[PBEsol] ordered Mg0.75Zn0.25Se in Cm, monoclinic: average bond length from Zn to its 4 closest atoms = 2.477 angstrom, average bond length from Mg to its 4 closest atoms = 2.561 angstrom